Calculated properties

compound, symmetry, case, functional, remark, result
MgZrPdZn (110) surface, No. 216, 4.6 Å thick film, WC, doubtful: it includes the strain energy of another functional's geometry, surface energy γ 1.69 J m-2
KYTe2 (10-10) surface, No. 166, 10.2 Å thick film, MACE-MPA-0 (machine-learned potential), -, surface energy γ 0.78 J m-2
Ag5Se, No. 189, "neutral V_Ag center (next to 9 Ag and 3 Se), supercell size: 36 atoms", hybrid DFT (HSE06), -, average DOS within approximately ±0.4 eV of the Fermi level 0.177 states/eV per atom
NiSi2P3 (100) surface, No. 44, 3.5 Å thick film, WC, doubtful, average DOS within approximately ±0.2 eV of the Fermi level 0.458 states/eV per atom